Calculated properties

formula; space group; theory; C_abs/V of a small sphere in water (400–700 nm) [μm²/μm³]; C_abs/V of a small sphere in water (700–1350 nm) [μm²/μm³]
SZr; P4/nmm, No. 129; r2SCAN; 26; 4.5
Al₂Y; P6₃/mmc, No. 194; r2SCAN; 12; 4.5
Ag₄LaY₃; P4/mmm, No. 123; r2SCAN; 31; 7.3
Ga₂Ir₂MnNiTi₂; P-4m2, No. 115; r2SCAN; 9.6; 3.5
In₇Y; Fm-3m, No. 225; r2SCAN; 8.4; 1.7
La₃MgZn₂; P4/mmm, No. 123; r2SCAN; 19; 4.6
AuIn₃Pt₂Sc₃; P-62m, No. 189; r2SCAN; 15; 3.9
Fe₃Ti; Cmcm, No. 63; r2SCAN; 11; 5.2
Ti2RhCu; P4/mmm; r2SCAN; 15; 4.4
Au₄CaIn₂Zn; R-3m, No. 166; r2SCAN; 13; 3.2
Zr2Ni6Ga; P-3m1; r2SCAN; 14; 4.0
BeNbPt₂; P4/mmm, No. 123; r2SCAN; 14; 4.4
Ga₂In₃NiY₃; P-62m, No. 189; r2SCAN; 12; 4.1
alpha-Sn; -; r2SCAN; 9.2; 3.4
Au₂Ca₂Sc; P4/mbm, No. 127; r2SCAN; 30; 5.0
ThScZn2Ga2; P-3m1; r2SCAN; 15; 4.9
NRuZr₆; P-1, No. 2; r2SCAN; 12; 4.2
Ag2VSe4; P-42m; r2SCAN+rVV10; 13; 3.3
Sr2Mg6IrPt; Fm-3m; r2SCAN; 17; 11
NNb₄Ni₂; Fd-3m, No. 227; r2SCAN; 10; 3.8
BTe₄Y₅; I4, No. 79; r2SCAN+rVV10; 12; 11
HfNiPTa; P2₁/m, No. 11; r2SCAN; 12; 5.9
In₆Pd₅Pt; Cmmm, No. 65; r2SCAN; 28; 4.0
Au₄CaZn; Cmcm, No. 63; r2SCAN; 26; 2.8